Computed values

tetragonal AgHfSiAs (space group P4/nmm) was studied in MACE-MPA-0 (machine-learned potential), where its ΔE_f equals -0.43 eV/atom.

Within LDA, tetragonal ordered Hf0.5Ti2.5Ge2 (space group P4/m) (remark: doubtful: it includes the strain energy of another functional's geometry) is found to have a ΔE_f of -0.72 eV/atom.

Within BEEF-vdW, Y4AuAl3 (space group Pmm2) is found to have a ΔE_f of -0.51 eV/atom.

Within r2SCAN, monoclinic Nb2Hf2B3 (space group C2/m) is found to have a ΔE_f of -0.50 eV/atom.

Within HSE06, tetragonal RhLaSiP (space group P4/nmm) is found to have a ΔE_f of -1.37 eV/atom.

Within r²SCAN+rVV10, rhombohedral PbAs2S4 (space group R-3m) is found to have a ΔE_f of -0.24 eV/atom.

Within LDA, In5NAs2Sb2 (space group R3m) (remark: doubtful: it includes the strain energy of another functional's geometry) is found to have a ΔE_f of 0.06 eV/atom.

rhombohedral GaTi3Mg2O8 (space group R-3m) was studied in optPBE-vdW (remark: doubtful: it includes the strain energy of another functional's geometry), where its ΔE_f equals -2.86 eV/atom.

Within RPA@r²SCAN, rhombohedral Al4CuCo2Pt (space group R-3m) is found to have a ΔE_f of -0.54 eV/atom.

hexagonal In2Se (indium(I) selenide) (space group P6_3/mmc) was studied in PBEsol, where its ΔE_f equals -0.27 eV/atom.

NbZn2 (space group I4/mmm) was studied in PBEsol, where its ΔE_f equals -0.10 eV/atom.

Within PET-OMat-S+D3(BJ) (machine-learned potential), MgZn3Cd2S2Se4 (space group Cm) is found to have a ΔE_f of -0.77 eV/atom.

rhombohedral Cr2Ti3C2N3 (space group R3m) was studied in SCAN+rVV10 (remark: doubtful: it includes the strain energy of another functional's geometry), where its ΔE_f equals -1.16 eV/atom.

monoclinic Fe2Cd2Ge2N (space group C2/m) was studied in MS-PBEl (remark: doubtful: it includes the strain energy of another functional's geometry), where its ΔE_f equals 0.29 eV/atom.

ZrNb3CrN5 (space group R3m) was studied in PBEsol, where its ΔE_f equals -1.22 eV/atom.

tetragonal Pt2RhFe5 (space group I4/mmm) was studied in r2SCAN (remark: doubtful: it includes the strain energy of another functional's geometry), where its ΔE_f equals -0.15 eV/atom.

Within PET-OMat-S (machine-learned potential), trigonal Nb3TiHf2C2 (space group P3m1) is found to have a ΔE_f of -0.35 eV/atom.

Within LDA, orthorhombic CoRu6Mo (space group Cmm2) (remark: doubtful: it includes the strain energy of another functional's geometry) is found to have a ΔE_f of 0.03 eV/atom.

elpasolite YbNaCs2F6 was studied in SevenNet-0 (machine-learned potential), where its ΔE_f equals -2.88 eV/atom.

auricupride (Cu3Au) was studied in HSE06 (remark: doubtful: it includes the strain energy of another functional's geometry), where its ΔE_f equals -0.06 eV/atom. Experiment gives it a formation enthalpy of -26.8 kJ/mol (L12).

tetragonal Cu4CaP2 (space group P4_2/mnm) was studied in rev-vdW-DF2 (remark: doubtful: it includes the strain energy of another functional's geometry), where its ΔE_f equals -0.48 eV/atom.

Within HSE06, rhombohedral GaSc3Mg2O8 (space group R-3m) (remark: doubtful: it includes the strain energy of another functional's geometry) is found to have a ΔE_f of -3.15 eV/atom.

tetragonal CHN (space group I4mm) was studied in PET-MAD-S 1.6+D3(BJ) (machine-learned potential), where its ΔE_f equals 0.31 eV/atom.

orthorhombic Ir4La2Mg3Ca (space group C222) was studied in N12, where its ΔE_f equals -0.30 eV/atom.